Simulation summary

According to r2SCAN + T-matrix and Boltzmann transport, the Pt_{Si} defect in 4H-SiC (4H polytype, hexagonal silicon site, q = -1, 3 unpaired spins, without phonon-carrier scattering, orientation-averaged) (remark: this method missed its lab check on dopants that give free carriers; the defect's scattering is probably a little low; leaves out scattering by the defect's spin or reorientation) has a critical defect concentration for a 10% drop in κL at 300 K of 1.9e+18 cm⁻³ and a critical defect concentration for a 50% drop in κL at 300 K of 3.5e+19 cm⁻³.